Computed values

At the r2SCAN+rVV10 level, Cu$_{2}$PdTe$_{6}$ [P$\bar{3}$1m, No. 162] shows a per-atom electron population of the occupied Te(5p) states of 4.2 and a normalized first moment of the occupied Te 5p projected density of states about E$_{F}$ of -3.35 eV. At the r2SCAN level, In$_{3}$Sc$_{2}$Zr [P4/mmm, No. 123] shows a first-neighbor distance r(Sc–In) of 3.13 Å and a first-neighbor distance r(Zr–In) of 3.15 Å. According to r2SCAN+U, Ca$_{5}$Mn$_{4}$O$_{9}$ [Cm, No. 8] has a DOS effective mass m$_{d}$* of the conduction band of 0.41 m_0, an electron effective density of states (Nc) at 300 K of 6.5e+18 cm^-3, an energy offset of the next same-spin conduction band of 0.27 eV, an effective hole mass of 13 m_0, a valence-band density-of-states effective mass of 11 m_0 and a valence band effective density of states N$_{v}$ at 300 K of 9.3e+20 cm^-3. According to r2SCAN, Ga$_{3}$Ti$_{4}$ [P6$_{3}$/m, No. 176] has a ħω_p of 1.83 eV, an rms electron group velocity at E$_{F}$ of 1.83 ×10⁵ m/s, a bulk resistivity × electron mean free path of 30.2 ×10⁻¹⁶ Ω m², a ħω_p,min of 1.58 eV, a largest principal plasma frequency of 2.23 eV and a resistivity–mean free path product along the best axis of 21.3 ×10⁻¹⁶ Ω m².